Calculated properties

## amorphous InGaZnO₄ cooled from the melt at 270 K/ps, O atom (bonded to 3 In; 3.78 Å from the defect) at an O vacancy (charge 0; the missing O was bonded to 2 In and 1 Ga; nearest metals Ga at 1.7 Å, In at 2.0 Å, In at 2.5 Å, Zn at 2.9 Å and In at 3.0 Å)
DFT-r2SCAN results
remark: not checked against measurements; a learned potential made the glass; with the core hole its sign may differ
initial-state O 1s binding-energy shift (relative to its element's mean in the defect-free film): -0.33 eV
initial-state O 1s binding-energy shift (relative to the same atom without the defect): 0.14 eV